Calculated properties

crystal & space group & method & electronic DOS in a window of about ±0.4 eV centered on the Fermi energy [states/eV per atom] \\
\hline
ordered Zr$_{0.25}$Ti$_{0.75}$Si$_2$ & C222, #21 & revPBE & 0.354 \\